{"formula": "FrCu₃O₂", "sg": "P-3m1, no. 164", "xc": "r²SCAN", "average QTAIM charge of Fr [e]": 0.84, "average QTAIM charge of Cu [e]": 0.47, "average QTAIM charge of O [e]": -1.12}
{"formula": "(NH3OH)3PO4", "sg": "R3c", "xc": "r²SCAN+rVV10", "average QTAIM charge of N [e]": -0.66, "average QTAIM charge of H [e]": 0.55, "average QTAIM charge of P [e]": 3.86, "average QTAIM charge of O [e]": -1.22}
{"formula": "Ca₂LaS₃", "sg": "Immm, no. 71", "xc": "r²SCAN", "average QTAIM charge of Ca [e]": 1.47, "average QTAIM charge of La [e]": 1.70, "average QTAIM charge of S [e]": -1.55}
{"formula": "Ho6Co2Ga", "sg": "Immm", "xc": "r²SCAN", "average QTAIM charge of Ho [e]": 0.94, "average QTAIM charge of Co [e]": -1.76, "average QTAIM charge of Ga [e]": -2.12}
{"formula": "ScMgAu", "sg": "Pnma, no. 62", "xc": "r²SCAN", "average QTAIM charge of Sc [e]": 1.55, "average QTAIM charge of Mg [e]": 1.44, "average QTAIM charge of Au [e]": -2.99}
{"formula": "CaRh₂Ga", "sg": "P6₃/mmc, no. 194", "xc": "r²SCAN", "average QTAIM charge of Ca [e]": 1.36, "average QTAIM charge of Rh [e]": -0.84, "average QTAIM charge of Ga [e]": 0.31}
{"formula": "Ba3P2Se8", "sg": "P21/c", "xc": "r²SCAN+rVV10", "average QTAIM charge of Ba [e]": 1.49, "average QTAIM charge of P [e]": 0.52, "average QTAIM charge of Se [e]": -0.69}
{"formula": "Y₈ZnP₃Te₄", "sg": "R-3m, no. 166", "xc": "r²SCAN+rVV10", "average QTAIM charge of Y [e]": 1.72, "average QTAIM charge of Zn [e]": -1.95, "average QTAIM charge of P [e]": -2.04, "average QTAIM charge of Te [e]": -1.42}
{"formula": "Mg₃Si₂As₄", "sg": "C2/c, no. 15", "xc": "r²SCAN", "average QTAIM charge of Mg [e]": 1.64, "average QTAIM charge of Si [e]": 1.03, "average QTAIM charge of As [e]": -1.75}
{"formula": "VMnFeIr", "sg": "F-43m", "xc": "r²SCAN", "average QTAIM charge of V [e]": 1.17, "average QTAIM charge of Mn [e]": 0.61, "average QTAIM charge of Fe [e]": -0.09, "average QTAIM charge of Ir [e]": -1.69}
{"formula": "Mg₄Sn₅", "sg": "I4/mmm, no. 139", "xc": "r²SCAN", "average QTAIM charge of Mg [e]": 1.39, "average QTAIM charge of Sn [e]": -1.11}
{"formula": "CoAl3", "sg": "C2/m", "xc": "r²SCAN", "average QTAIM charge of Co [e]": -4.39, "average QTAIM charge of Al [e]": 1.46}
{"formula": "Ni₄InSe₈", "sg": "F-43m, no. 216", "xc": "r²SCAN", "average QTAIM charge of Ni [e]": 0.58, "average QTAIM charge of In [e]": 1.06, "average QTAIM charge of Se [e]": -0.42}
{"formula": "AgZn₆Al₅", "sg": "C2/m, no. 12", "xc": "r²SCAN", "average QTAIM charge of Ag [e]": -0.80, "average QTAIM charge of Zn [e]": -0.31, "average QTAIM charge of Al [e]": 0.53}
{"formula": "Ca2FeO3Br", "sg": "P4/nmm", "xc": "r²SCAN+U+rVV10", "average QTAIM charge of Ca [e]": 1.58, "average QTAIM charge of Fe [e]": 1.81, "average QTAIM charge of O [e]": -1.40, "average QTAIM charge of Br [e]": -0.78}
{"formula": "CaMg₅Ni₂", "sg": "Immm, no. 71", "xc": "r²SCAN", "average QTAIM charge of Ca [e]": 1.37, "average QTAIM charge of Mg [e]": 1.17, "average QTAIM charge of Ni [e]": -3.62}
{"formula": "C₁₆H₂₀MnN₁₀O₄S₂", "sg": "P-1, no. 2", "xc": "r²SCAN+rVV10", "average QTAIM charge of Mn [e]": 1.58, "average QTAIM charge of C [e]": 0.53, "average QTAIM charge of O [e]": -1.27, "average QTAIM charge of N [e]": -1.16, "average QTAIM charge of H [e]": 0.32, "average QTAIM charge of S [e]": 0.13}
{"formula": "CsNaZnBr4", "sg": "P21/m", "xc": "r²SCAN+rVV10", "average QTAIM charge of Cs [e]": 0.86, "average QTAIM charge of Na [e]": 0.89, "average QTAIM charge of Zn [e]": 1.00, "average QTAIM charge of Br [e]": -0.69}
{"formula": "Bi₂₅MnO₄₀", "sg": "C2, no. 5", "xc": "r²SCAN+U", "average QTAIM charge of Bi [e]": 1.88, "average QTAIM charge of Mn [e]": 1.95, "average QTAIM charge of O [e]": -1.22}
{"formula": "SrMg14MnO16", "sg": "Pmmm", "xc": "r²SCAN+U", "average QTAIM charge of Sr [e]": 1.46, "average QTAIM charge of Mg [e]": 1.74, "average QTAIM charge of Mn [e]": 1.46, "average QTAIM charge of O [e]": -1.71}
{"formula": "ZrFeP", "sg": "P4/nmm, no. 129", "xc": "r²SCAN", "average QTAIM charge of Zr [e]": 1.39, "average QTAIM charge of Fe [e]": 0.26, "average QTAIM charge of P [e]": -1.65}
{"formula": "Ag3Au3Zn10", "sg": "P-62m", "xc": "r²SCAN", "average QTAIM charge of Ag [e]": -0.32, "average QTAIM charge of Au [e]": -0.92, "average QTAIM charge of Zn [e]": 0.37}
{"formula": "Ta₂Ni₃Ge", "sg": "P6₃/mmc, no. 194", "xc": "r²SCAN", "average QTAIM charge of Ta [e]": 0.98, "average QTAIM charge of Ni [e]": -0.51, "average QTAIM charge of Ge [e]": -0.43}
{"formula": "Ag₃Au₃In", "sg": "P6₃/m, no. 176", "xc": "r²SCAN", "average QTAIM charge of Ag [e]": 0.05, "average QTAIM charge of Au [e]": -0.25, "average QTAIM charge of In [e]": 0.62}